Calculated properties

At the optB88-vdW level, MgLaYAl (F-43m) shows a mean atomic volume of 26.7 A^3/atom.

At the optB88-vdW level, AlRhIrMg (F4̄3m) shows a mean atomic volume of 14.3 A^3/atom.

According to HSE06+D3, CTe₂ (P4₂/mnm) (pressure: 1 GPa) has a mean atomic volume of 33.9 A^3/atom.

At the MACE-MPA-0 (machine-learned potential) level, Fe3Co3Pd2 (P4mm) (at 9 GPa) shows a mean atomic volume of 12.1 A^3/atom.

According to Stillinger-Weber (force field), HgZn₂Se₂Te (Cm) has a mean atomic volume of 26.3 A^3/atom.

According to r2SCAN+D3(BJ), CBrN (P4/nmm) (pressure: 0.5 GPa) has a mean atomic volume of 21.3 A^3/atom.

According to DFT-PBEsol, Hg₂CdZn₂Se₂Te₃ (P1) (46% unlike-species pairs, Cm ordering) has a mean atomic volume of 29.3 A^3/atom.

According to rev-vdW-DF2, GeAs₄STe₆ (P3̄m1) has a mean atomic volume of 26.8 A^3/atom.

According to rVV10, C12Cl8N4S2 (C2/m) has a mean atomic volume of 16.4 A^3/atom.

At the PET-MAD-S 1.6 (machine-learned potential) level, Ga₂Au₂Se₃S (Fmm2) shows a mean atomic volume of 32.3 A^3/atom.

According to MACE-MPA-0 (machine-learned potential), Ti₅HfC₄ (P3m1) has a mean atomic volume of 13.0 A^3/atom.

According to MACE-MPA-0 (machine-learned potential), PtNi4 (Immm) has a mean atomic volume of 12.0 A^3/atom.

According to PET-OMat-S (machine-learned potential), NbFeIrNi (Pmmm) (-3% biaxial strain in the (001) plane) has a mean atomic volume of 13.1 A^3/atom.

According to DFT-r2SCAN, GaSc₅Te₄ (I4/m) has a mean atomic volume of 24.9 A^3/atom.

According to DFT-r2SCAN, L21 Co₂MnGe (under biaxial strain of +3% in the (001) plane) has a mean atomic volume of 11.8 A^3/atom.

According to r2SCAN+D3(BJ), C₆H₈I₄Hg₂N₂ (P1̄) has a mean atomic volume of 17.7 A^3/atom.